Simulation summary

At the PBEsol level, tetragonal Ba$_{2}$MgF$_{6}$ (I4/mmm, tetragonal) (-0.75% biaxial strain in the (001) plane) shows a lowest optical phonon at the zone centre (negative if imaginary) of 76.72 cm⁻¹, a mean electronic relative permittivity of 2.567, a long-wavelength refractive index (mean over directions) of 1.602 and a birefringence (extraordinary less ordinary index) of -0.012.

When unstrained MgSe (rock salt, Fm-3m) is measured, the refractive index is 2.44 (at 589 nm). When unstrained MgSe (rock-salt, Fm-3m) is measured, the electronic permittivity is 5.95. According to PBEsol+D4, tetragonal magnesium selenide (MgSe) (P4$_{2}$/mnm, tetragonal) (+1.6% biaxial strain in the (100) plane, other dimensions held) has a lowest optical phonon at the zone centre (negative if imaginary) of 27.65 cm⁻¹, a mean electronic relative permittivity of 4.568 and a long-wavelength refractive index (mean over directions) of 2.137.

According to PBEsol, rhombohedral Hf$_{2}$Nb$_{3}$Pt (R-3m, rhombohedral) has a lowest optical phonon at the zone centre (negative if imaginary) of 85.76 cm⁻¹.

At the MACE-MPA-0 (machine-learned potential) level, tetragonal Pd$_{2}$AuIn (P4/mmm, tetragonal) shows a lowest optical phonon at the zone centre (negative if imaginary) of 84.33 cm⁻¹.